DFT results

formula & space group & system & theory & remark & result \\
\hline
HfZrO4 & Pc & Ga on Hf's site next to Si on Hf's site, polar orthorhombic phase, Hf and Zr in alternate (001) planes, charge -1, C1 symmetry, local vibrational mode: the 2nd highest of 3, mainly a stretch of O-Si & r2SCAN & its lab check passed, but had no case like this & ²⁸Si→³⁰Si isotope shift of the harmonic frequency for the defect's Si atom -4.9 cm^-1; Δω$_{harm}$ (¹⁶O → ¹⁸O at an O site 1.66 Å from the defect Si) -26.7 cm^-1 \\
rutile GeO$_2$ & P4$_2$/mnm & $\mathrm{Si_{Ge}}$–$\mathrm{H_{i}}$, charge +1, Cs symmetry, local vibrational mode: the highest of 4, mainly a stretch of O-H & r2SCAN & rough, as the stretch pulls hard on its neighbours & deuterium isotopic shift Δν in the harmonic approximation (D substituted for the defect H) -906.0 cm^-1; harmonic isotopic frequency ratio ω_H/ω$_D$ (D substituted for the H atom of the defect) 1.373; Δω$_{harm}$ (¹⁶O → ¹⁸O at an O site 0.99 Å from the defect H) -10.9 cm^-1 \\
HfO$_2$ & Pca2$_1$ & $\mathrm{Si_{Hf}}$–$\mathrm{Si_{Hf}}$, charge -2, C1 symmetry, local vibrational mode: the 2nd highest of 7 & r2SCAN & its lab check passed, but had no case like this & Δω$_{harm}$ (²⁸Si → ³⁰Si, both defect Si atoms) -7.5 cm^-1; Δω$_{harm}$ (¹⁶O → ¹⁸O at an O site 1.64 Å from the defect Si) -13.3 cm^-1 \\
GaN & - & $\mathrm{B_{Ga}}$–$\mathrm{S_{N}}$, charge +1, Cs symmetry, local vibrational mode: the 5th highest of 8, in a phonon gap & r2SCAN & its lab check passed, but had no case like this & ¹¹B→¹⁰B isotope shift of the harmonic frequency for the defect's B atom 4.0 cm^-1 \\
CuAu-I ordered GaInAs$_2$ & P-4m2 & $\mathrm{C_{As}}$–$\mathrm{H_{i}}$, In and Ga in alternate (001) planes (the real alloy is mostly random), charge 0, Cs symmetry, local vibrational mode: the highest of 6, mainly a stretch of C-H & r2SCAN & the structure may be metastable in r2SCAN & deuterium isotopic shift Δν in the harmonic approximation (D substituted for the defect H) -760.6 cm^-1; harmonic isotopic frequency ratio ω_H/ω$_D$ (D substituted for the H atom of the defect) 1.363; harmonic isotope shift ν(¹³C) − ν(¹²C) for substitution of the defect C atom -8.2 cm^-1 \\